r²SCAN predicts that tetragonal Mg₅AlSn₄ (P4/mmm) has a plasma frequency ωp of 8.53 eV, a r.m.s. Fermi speed of 13.1 ×10⁵ m/s, a product of resistivity and mean free path of 9.40 ×10⁻¹⁶ Ω m², a minimum plasma frequency of 6.01 eV, a Drude plasma energy (maximum over directions) of 9.54 eV and a resistivity–mean free path product along the best axis of 7.88 ×10⁻¹⁶ Ω m².